## CH$_{3}$-terminated amorphous SiO$_{2}$ (4.1 Si-CH$_{3}$ nm⁻²), surface O atom (bonded to Si, and to In of the adsorbate; 2.3 Å below the adsorbate-free surface's top heavy atom) beside reacted InMe3 (split into C2H6In (on O) and CH3 (on Si)), coverage 0.69 per nm²
HSE06 ΔSCF on r2SCAN+rVV10 geometries results
remark: its lab check passed, but had no case like this; one small patch, and a learned potential made the glass; other products may be lower
O 1s XPS binding energy referred to the vacuum level of the surface before adsorption and calibrated to a single measured peak: 535.40 eV
O 1s CLS relative to the substrate component: -1.88 eV

## bare α-Al2O3(0001), surface O atom (bonded to 3 Al, and to Hf of the adsorbate; 0.2 Å below the adsorbate-free surface's top heavy atom; one of 2 alike) beside the adsorbed product of the step HfCl3* → HfCl2* + Cl* (earlier: HfCl4 dissociates at its bond to Cl), coverage 0.73 per nm²
HSE06 ΔSCF on r2SCAN+rVV10 geometries results
remark: its lab check passed, but had no case like this; the product may have lower forms
O 1s XPS binding energy referred to the vacuum level of the surface before adsorption and calibrated to a single measured peak: 536.25 eV
O 1s CLS relative to the substrate component: 1.02 eV

## bare monoclinic HfO2(001), surface O atom (bonded to Hf, and to C of the adsorbate; 0.4 Å above the adsorbate-free surface's top heavy atom) beside reacted acetic acid (split into C2H3O (on Hf and O) and OH (on Hf)), coverage 0.95 per nm²
PBEsol ΔSCF on r2SCAN+rVV10 geometries results
remark: its lab check passed, but had no case like this; the surface is metastable, as it has a lower form; other products may be lower
O 1s XPS binding energy referred to the vacuum level of the surface before adsorption and calibrated to a single measured peak: 538.23 eV
O 1s CLS relative to the substrate component: 2.04 eV